Simulation summary

gaseous CrBr3, name: chromium tribromide / ωB97M-V//ωB97X-D3(BJ) (remark: not checked against measurements; unsure, as CCSD(T) disagrees; a ground state's spin is unsure; spin-contaminated) / adiabatic IE: 10.02 eV
gaseous ZrFCl2, name: dichlorofluorozirconium / CCSD(T)//ωB97X-D3(BJ) (remark: not checked against measurements) / adiabatic IE: 7.93 eV / vertical first electron affinity: 1.29 eV
gaseous Ru(EtCp)2, name: bis(ethylcyclopentadienyl)ruthenium / ωB97M-V//ωB97X-D3(BJ) (remark: not checked against measurements) / adiabatic IE: 6.88 eV
gaseous RuO4, name: ruthenium tetroxide / PBE0-D3(BJ)//ωB97X-D3(BJ) (remark: not checked against measurements; the double hybrid and the other functionals disagree) / adiabatic IE: 12.06 eV / anion VDE: 3.27 eV
gaseous GaH3, name: gallium trihydride / r2SCAN-D4//ωB97X-D3(BJ) (remark: not checked against measurements) / adiabatic ionization energy (AIE) with the cation as a loose complex of fragments: 10.15 eV / vertical first electron affinity: 0.36 eV / adiabatic electron affinity: 0.46 eV / anion VDE: 0.99 eV
gaseous iPr, name: isopropyl radical / CCSD(T)//ωB97X-D3(BJ) / adiabatic IE: 7.41 eV
gaseous IrOF, name: fluorooxoiridium / B2GP-PLYP-D3(BJ)//ωB97X-D3(BJ) (remark: not checked against measurements; spin-contaminated) / adiabatic IE: 10.81 eV
gaseous GaBr2(SMe2), name: dibromo(dimethyl sulfide)gallium / ωB97M-V//ωB97X-D3(BJ) (remark: not checked against measurements) / adiabatic IE: 6.38 eV
gaseous SiFCl2Br, name: bromodichlorofluorosilane / r2SCAN-D4//ωB97X-D3(BJ) / adiabatic IE: 10.83 eV
gaseous CuCl(vtms), name: chloro(vinyltrimethylsilane)copper / B2GP-PLYP-D3(BJ)//ωB97X-D3(BJ) (remark: not checked against measurements; the double hybrid and the other functionals disagree) / adiabatic ionization energy (rearranged cation): 9.61 eV
gaseous GaCl2(py), name: dichloro(pyridine)gallium / ωB97M-V//ωB97X-D3(BJ) (remark: not checked against measurements) / adiabatic IE: 6.02 eV
gaseous CoOCl, name: chlorooxocobalt / B2GP-PLYP-D3(BJ)//ωB97X-D3(BJ) (remark: not checked against measurements; the double hybrid and the other functionals disagree; a ground state's spin is unsure; spin-contaminated; an electronic state is unsure) / adiabatic IE: 12.20 eV
gaseous BClBr, name: bromochloroboron / CCSD(T)//ωB97X-D3(BJ) / adiabatic IE: 7.23 eV
gaseous CH3CHOCH2CH3 / ωB97M-V//ωB97X-D3(BJ) (remark: not checked against measurements) / adiabatic IE: 6.07 eV
gaseous AlH2(CF3), name: dihydrido(trifluoromethyl)aluminium / ωB97M-V//ωB97X-D3(BJ) (remark: not checked against measurements) / adiabatic ionization energy (rearranged cation): 9.72 eV / vertical first electron affinity: 0.51 eV / adiabatic electron affinity: 0.92 eV / anion VDE: 1.71 eV
gaseous CF3OCCF2 / ωB97M-V//ωB97X-D3(BJ) (remark: not checked against measurements) / adiabatic IE: 8.83 eV
gaseous RuOBr, name: bromooxoruthenium / r2SCAN-D4//ωB97X-D3(BJ) (remark: not checked against measurements; a ground state's spin is unsure) / adiabatic IE: 9.24 eV / vertical first electron affinity: 1.95 eV / adiabatic electron affinity: 2.39 eV
gaseous IrCl(PF3), name: chloro(trifluorophosphine)iridium / CCSD(T)//ωB97X-D3(BJ) (remark: not checked against measurements) / adiabatic IE: 8.77 eV / vertical first electron affinity: 3.24 eV / adiabatic electron affinity: 3.51 eV / anion VDE: 3.79 eV
gaseous Pt(CO)2(OH2), name: aquadicarbonylplatinum / CCSD(T)//ωB97X-D3(BJ) (remark: not checked against measurements; a structure keeps a stray imaginary mode) / adiabatic IE: 7.93 eV
gaseous VOF, name: fluorooxovanadium / B2GP-PLYP-D3(BJ)//ωB97X-D3(BJ) (remark: not checked against measurements) / adiabatic IE: 8.57 eV / vertical first electron affinity: 1.37 eV / adiabatic electron affinity: 1.49 eV / anion VDE: 1.55 eV
gaseous VO2Br, name: bromodioxovanadium / B2GP-PLYP-D3(BJ)//ωB97X-D3(BJ) (remark: not checked against measurements; spin-contaminated) / adiabatic IE: 10.92 eV
gaseous AlBrI, name: bromoiodoaluminium / r2SCAN-D4//ωB97X-D3(BJ) / adiabatic IE: 7.48 eV
gaseous Ti(SiH3)4, name: tetrakis(silyl)titanium / ωB97M-V//ωB97X-D3(BJ) (remark: not checked against measurements; unsure, as CCSD(T) disagrees) / adiabatic ionization energy (rearranged cation): 5.00 eV
gaseous OsCp, name: (cyclopentadienyl)osmium / r2SCAN-D4//ωB97X-D3(BJ) (remark: not checked against measurements; a structure keeps a stray imaginary mode) / adiabatic IE: 6.25 eV / vertical first electron affinity: 0.78 eV
gaseous C2F, name: fluoroethynyl radical / CCSD(T)//ωB97X-D3(BJ) / adiabatic IE: 11.21 eV / adiabatic electron affinity: 3.25 eV
gaseous SiH2N / ωB97M-V//ωB97X-D3(BJ) (remark: not checked against measurements) / adiabatic ionization energy (rearranged cation): 7.07 eV
gaseous CH3NNH2 / ωB97M-V//ωB97X-D3(BJ) (remark: not checked against measurements) / adiabatic IE: 6.99 eV
gaseous AlH2(OMe2), name: (dimethyl ether)dihydridoaluminium / ωB97M-V//ωB97X-D3(BJ) (remark: not checked against measurements) / adiabatic IE: 5.08 eV
gaseous TMDSO, name: 1,1,3,3-tetramethyldisiloxane / r2SCAN-D4//ωB97X-D3(BJ) / adiabatic IE: 9.09 eV
gaseous AsH2(NEtMe), name: (ethylmethylamino)arsine / CCSD(T)//ωB97X-D3(BJ) (remark: not checked against measurements; the ion is at best metastable) / adiabatic IE: 7.72 eV / adiabatic electron affinity: -0.66 eV
gaseous BF2(NCMe), name: (acetonitrile)difluoroboron / ωB97M-V//ωB97X-D3(BJ) (remark: not checked against measurements) / adiabatic IE: 6.37 eV
gaseous Ga(iPr)3, name: triisopropylgallium / r2SCAN-D4//ωB97X-D3(BJ) (remark: not checked against measurements) / adiabatic IE: 7.13 eV / adiabatic electron affinity: 0.29 eV / anion VDE: 0.95 eV